DFT results

DFT (PBEsol) predicts that LaPr4Ga (P-3m1) has a bulk modulus K of 35 GPa.